Compound & Space group & Functional & Result \\
\hline
lanthanum zirconate & Fd-3m, #227 & harmonic phonons in HSE06 (as a correction to r2SCAN's) & mean phonon wavenumber at the HSE06 level 313 cm-1; HSE06 zero-point energy 58.2 meV per atom; lowest phonon frequency at cell-doubling wavevectors (HSE06, negative if imaginary) 48 cm-1; upper limit of the phonon spectrum calculated with HSE06 757 cm-1; HSE06 rms displacement of O along one axis at 0 K 0.0576 Å; HSE06 mean force constant of O 171 N/m \\
MgAuF5 & C2/c & r2SCAN & ΔE_f -2.31 eV atom⁻¹ \\
S1 Sb3 Sc4 & Cmmm, #65 & PBEsol & shear modulus 44 GPa; Young's modulus (Y) 112 GPa \\
P2 Ru2 Sc1 & I4/mmm, #139 & r2SCAN & theoretical electronic band gap 0.00 eV \\
Bi3 In5 & I4/mcm, #140 & PBEsol & bulk modulus K 46 GPa \\
Y3ScO6 & R-3 & DD-RSH-CAM with spin-orbit coupling & theoretical electronic band gap 7.56 eV \\
joséite-B (Bi4Te2S) & - & LDA & volume per atom 30.6 Å³ per atom \\
RbScO2 & P63/mmc & r2SCAN & ρ_calc 4.61 g/cc; decomposition energy (negative if stable) -25 meV per atom; cohesive energy per atom 5.54 eV atom⁻¹ \\